DFT results

* unsupported slab model of β-Ga₂O₃(100) built from 6 cation layers of the C2/m crystal, Miller indices referred to a 12.2 × 3.0 × 5.8 Å cell, 2×1 surface cell, 5 H₂O adsorbed per 35 Å² cell on each surface: r²SCAN+rVV10 (remark: not checked against measurements; some molecules are loosely bound and turn easily; sensitive to the arrangement of H) mean Bader charge of H2O bound to no cations (at the face with the lower vacuum level) 0.00 e, average bond length d of H₂O with 1 cation neighbor on the lower-vacuum-level side 2.04 Å, average Bader charge of H₂O bonded to 1 cation on the surface with the lower vacuum level 0.01 e